single Ru adatom on a pseudomorphic Ru monolayer on W(110)
functional: DFT-PBEsol
remark: not checked against measurements; the search for paths was incomplete; it may sink or react before it hops; probably depends on the cell's size; the clean slab's structure differs between functionals; the added element's arrangement is assumed
lowest hopping diffusion barrier: 0.396 eV

single Au adatom on single-layer WS2 with its in-plane lattice constant expanded by 1.5% in both directions
functional: HSE06//r2SCAN+rVV10
remark: the same calculation in r2SCAN+rVV10 missed its lab check on barriers
lowest hopping diffusion barrier: 0.088 eV

single fluorine adatom on a bare GaAs(110) surface
functional: DFT-PBEsol
remark: the same calculation in r2SCAN+rVV10 missed its lab check on barriers
lowest hopping diffusion barrier: 0.681 eV
hopping diffusion barrier along the second easiest direction: 1.305 eV

Zn adatom on Hf(0001)
functional: DFT-PBEsol
remark: the same calculation in r2SCAN+rVV10 missed its lab check on barriers
lowest hopping diffusion barrier: 0.161 eV

one Co atom coadsorbed with 0.25 monolayer of C on Ir(111)
functional: RPBE
remark: not checked against measurements; the added element's arrangement is assumed
lowest hopping diffusion barrier: 1.457 eV

Y on C(111) diamond fully capped with H (one per top C atom), single-adatom limit
functional: rev-vdW-DF2
remark: the same calculation in r2SCAN+rVV10 missed its lab check on barriers
lowest hopping diffusion barrier: 0.001 eV

single Ni atom adsorbed on the pristine β-Si3N4(0001) surface
functional: rev-vdW-DF2
remark: the same calculation in r2SCAN+rVV10 missed its lab check on barriers; functionals disagree on its spin; the surface is metastable, as it has a lower form
lowest hopping diffusion barrier: 1.551 eV

a single V adatom on bare TiN(111), ending in Ti
functional: RPBE
remark: the same calculation in r2SCAN+rVV10 missed its lab check on barriers; the search for paths was incomplete; the program warned about an electronic state; the slab's magnetism may be an artefact
lowest hopping diffusion barrier: 0.127 eV

In adatom on Mo(100)
functional: DFT-PBEsol
remark: the same calculation in r2SCAN+rVV10 missed its lab check on barriers
lowest hopping diffusion barrier: 0.898 eV
energy barrier for the exchange mechanism with a surface atom: 1.265 eV